Computed values

w-aluminum nitride, Zr_Al-Be_Al associate, charge +1, spin 1/2, about C1 symmetry, nucleus: Be with 3 N at 1.68 to 1.72 Å, part of the defect, 2.61 Å from the atom with the most spin; HSE; principal ⁹Be hyperfine coupling smallest in magnitude: -0.03 MHz; principal hyperfine value of Be-9, middle in magnitude: 1.65 MHz; principal ⁹Be hyperfine coupling largest in magnitude: 1.71 MHz